Computed values

Compound; Symmetry; Theory; Remark; Heat of formation [eV per atom]
Bi2Ca2TeSe3Br2; No. 8; r2SCAN+D3(BJ); doubtful: it includes the strain energy of another functional's geometry; -1.35